DFT results

short-circuited Mo(110)/wurtzite Al0.67Sc0.33N(0001)/Mo(110) capacitor, 8 cation planes thick, ordered alloy with zigzag chains of the rarer cation, bcc Mo strained to fit the film, abrupt single-domain model, with Al in place of all the outermost cations at its top interface, polarized toward the top interface, planes counted from the interface that the polarization points away from
functional: r²SCAN+rVV10
remark: not checked against measurements
DOS at the Fermi level in cation layer 7: 0.012 per eV per cation
DOS at the Fermi level in cation layer 8: 0.026 per eV per cation

surface-hydroxylated (0001) α-Al2O3 (areal density of bridging OH = 15.3 nm⁻²), C atom (in a molecule with no bond to the surface; bonded to 4 C) of intact adsorbed dicobalt hexacarbonyl tert-butylacetylene, coverage 0.73 per nm²
functional: PBEsol ΔSCF on r²SCAN+rVV10 geometries
remark: not checked against measurements
core-level C 1s binding-energy shift (relative to C bonded to 4 C in gaseous CCTBA): -0.91 eV

CH3CH2I* → C2H5* + I* on Rh(111) with 1.3 hfac ligands per nm² preadsorbed, 1.57 nm² cell, hfac: hexafluoroacetylacetonate
functional: rev-vdW-DF2
remark: further bonds break past the saddle
stretched C-I bond length in the TS geometry (bond breaking): 2.83 Å
absolute value of the transition-state imaginary frequency, frozen slab: 87 cm^-1
transition-state net Bader charge of the adsorbate: 0.29 e
ZPE correction to the forward barrier: -0.11 eV

amorphous In-Zn-O with In:Zn = 1:5, O atom (bonded to 1 In and 2 Zn; to 1 In and 3 Zn without the defect; 3.32 Å from the defect) at interstitial H (charge -1; as a hydroxyl; nearest metals Zn at 2.0 Å, Zn at 2.3 Å, Zn at 2.5 Å, Zn at 2.5 Å and Zn at 2.8 Å)
functional: r²SCAN
remark: such values missed their lab check; a learned potential made the glass; it may ionize in a larger cell; metals trap two of the electrons, and in HSE06 such forms are almost never as stable as charge +1
electric quadrupole coupling constant C_Q of the O-17 nucleus: 3.98 MHz
quadrupole asymmetry parameter η: 0.35